Simulation summary

Crystal & Space group & System & Method & Work function Φ [eV] \\
\hline
HfW2TiO8 & Cmmm & (010) surface, 10.3 Å film & DFT-r2SCAN & 4.7 \\